Calculated properties

Hg2PdRb2Cl8 (space group C2/m, monoclinic), strained +1.5% in shear between [010] and [001] by DFT (PBEsol) => ε(0) 9.2